Computed values

Calculations on trigonal TaCoCr (P3m1) with DFT (PBE) yield a mean density of states in a window of roughly ±0.2 eV centred on EF of 0.880 states/eV per atom, a mean Fermi velocity ⟨vF⟩ of 2.727 10⁵ m/s, a spin polarization near EF of -10.46 % and a maximum local spin moment of 1.738 μB.

With DFT (PBEsol), we obtain for rhombohedral AuGaSeTe (R3m) ((0001) plane strained biaxially by +0.5%) a mean density of states in a window of roughly ±0.2 eV centred on EF of 0.189 states/eV per atom, a mean Fermi velocity ⟨vF⟩ of 3.929 10⁵ m/s, a strain energy of 0.507 meV/atom and a mean biaxial stress (tension positive) of 0.651 GPa.

Calculations on monoclinic WGeSi (Cm) (+2% uniaxial strain parallel to [010]) with DFT-LDA (remark: doubtful) yield a mean density of states in a window of roughly ±0.2 eV centred on EF of 0.146 states/eV per atom.

Calculations on trigonal WMoN2 (P3m1) with rVV10 yield a mean density of states in a window of roughly ±0.2 eV centred on EF of 0.706 states/eV per atom.

With DFT (PBE), we obtain for hexagonal HfZr (P-6m2) (+2% (0001) biaxial strain, out-of-plane dimension fixed) a mean density of states in a window of roughly ±0.2 eV centred on EF of 0.894 states/eV per atom and a mean Fermi velocity ⟨vF⟩ of 3.150 10⁵ m/s.

Calculations on δ′-NbN (P63/mmc) with SCAN yield a mean density of states in a window of roughly ±0.2 eV centred on EF of 0.180 states/eV per atom.

With DFT-LDA, we obtain for Ta3C2Si (P-3m1) a mean density of states in a window of roughly ±0.2 eV centred on EF of 0.454 states/eV per atom.

With DFT (PBEsol), we obtain for rhombohedral Zr3Mo3GaSn (R3) (+2.25% uniaxial strain parallel to [1-100]) a mean density of states in a window of roughly ±0.2 eV centred on EF of 1.056 states/eV per atom, a strain energy of 2.650 meV/atom and a uniaxial stress (+ tensile, − compressive) of 2.782 GPa.